Computed values

| Compound | Space group | Case | experimental value | Functional | Remark | Electron affinity [eV] |
|---|---|---|---|---|---|---|
| orthorhombic HgGeSe | Pmn2_1, No. 31 | (100) surface, slab thickness = 11.6 Å | - | PBEsol+D3(BJ) | - | 4.43 |
| monoclinic ordered WS1.5Te0.5 | C2/m, No. 12 | free-standing 2D crystal, 4L | - | BEEF-vdW | - | 3.70 |
| tetragonal ordered Hg0.5Zn0.5O | I-42d, No. 122 | (110) surface, slab thickness = 5.3 Å | - | PBEsol+D3(BJ) | - | 4.28 |
| tetragonal GdCuOSe | P4/nmm, No. 129 | (100) surface, slab thickness = 5.8 Å | - | HSE06 hybrid DFT | - | 2.58 |
| monoclinic GaCl (gallium monochloride) | C2/m, No. 12 | free-standing 2D crystal, 1-layer | - | DFT-LDA | - | 4.24 |
| MoSSe | R3m | sheet, 4 layers | - | r2SCAN+D3(BJ)+SOC | doubtful | 3.82 |
| monoclinic Ba4PI5 | C2/m, No. 12 | (010) surface, slab thickness = 9.7 Å | - | optB88-vdW | - | 2.23 |
| cubic Rb2SiF6 (rubidium fluorosilicate) | Fm-3m, No. 225 | (110) surface, slab thickness = 8.9 Å | - | DFT (PBEsol) | - | 1.46 |
| tetragonal PbB2Se4 | I422, No. 97 | (100) surface, slab thickness = 14.8 Å | - | r2SCAN meta-GGA | - | 3.81 |
| NbO2I | Pnma | sheet, 2 layers | - | TASK | - | 4.60 |
| hexagonal FrLuS2 | P6_3/mmc, No. 194 | (11-20) surface, slab thickness = 4.0 Å | - | DFT (PBEsol) | - | 2.20 |
| trigonal Tl2ZrF6 | P-3m1, No. 164 | (10-10) surface, slab thickness = 15.8 Å | - | HSE06 hybrid DFT | - | 1.72 |
| orthorhombic CsRbPb2Bi2 | Imm2, No. 44 | (010) surface, slab thickness = 14.0 Å | - | r2SCAN meta-GGA | - | 2.90 |
| monoclinic KTlS | P2_1/m, No. 11 | (100) surface, slab thickness = 11.1 Å | - | r2SCAN meta-GGA | - | 1.59 |
| NaLi2AgI4 | I-42m | (100) surface, 16.5 Å film | - | SG4 | - | 3.25 |
| tetragonal RuIr2Cu2Al4 | I-4m2, No. 119 | (100) surface, slab thickness = 4.0 Å | - | optB88-vdW | - | 4.61 |
| WSSe | Pnma | sheet, 2 layers | - | HISS | - | 3.66 |
| Sn2S3Se | P-1 | sheet, 1 layer | - | PBEsol+D3(BJ) | - | 5.24 |
| SrHOI | Pnma | (010) surface, 8.4 Å film | - | DFT (PBEsol) | - | 1.72 |
| Cu2HgGeS3Te | Cm | (010) surface, 4.0 Å film | - | BEEF-vdW | - | 4.53 |
| tetragonal ordered CdS0.8Te0.2 | I-4m2, No. 119 | (100) surface, slab thickness = 6.3 Å | - | HSE06 hybrid DFT | - | 3.77 |
| monoclinic Rb2MoO2S2 | C2/c, No. 15 | (001) surface, slab thickness = 4.2 Å | - | HSE06 hybrid DFT | - | 2.48 |
| tetragonal FrTl2Cl3 | I4/mmm, No. 139 | (100) surface, slab thickness = 4.7 Å | - | DFT (PBEsol) | - | 1.78 |
| monoclinic Rb2Li2PbO4 | C2/m, No. 12 | (010) surface, slab thickness = 3.4 Å | - | EV93 | - | 1.86 |
| tetragonal Na2AgAsS4 | I-4, No. 82 | (100) surface, slab thickness = 7.0 Å | - | HSE06 hybrid DFT | - | 3.52 |
| trigonal RbPbTlBr6 | P312, No. 149 | (11-20) surface, slab thickness = 3.8 Å | - | mBEEF | - | 4.76 |
| tetragonal Cs2MoOBr5 | I4mm, No. 107 | (100) surface, slab thickness = 7.5 Å | - | r2SCAN+D3(BJ) | - | 4.41 |
| monoclinic Ag2MnCr2S6 | C2/m, No. 12 | (010) surface, slab thickness = 15.4 Å | - | DFT-LDA | - | 5.08 |
| Sb2SSeTe | - | sheet | - | HSE06 hybrid DFT | - | 4.51 |
| Rh2O3(II)-type gallium(III) oxide | - | (010) surface, slab thickness = 5.0 Å | Ga2O3 (β): electron affinity = 4 eV (bulk) | r2SCAN meta-GGA | - | 4.97 |
| trigonal SrMg2P2 | P-3m1, No. 164 | (11-20) surface, slab thickness = 6.4 Å | - | HSE06 hybrid DFT | - | 2.94 |
| Al5As2Sb3 | Cm | (010) surface, 8.4 Å film | - | HSE06 hybrid DFT | - | 4.02 |